Simulation summary

formula	case	method	remark	log10 of the reaction probability per gas-surface collision at 300 °C
Ru(acac)3* → Ru(acac)2* + acac* on B-precovered Ru(101̄5) (10.6 B/nm²)	1.69 nm² cell, acac: acetylacetonate	harmonic transition-state theory on rev-vdW-DF2	this method missed its lab check on clean surfaces' barriers; the surface itself rearranges; the search may have missed a lower arrangement of the layer; DFT didn't follow the whole path; may be too fast, as any rise to the separated fragments isn't counted	0.0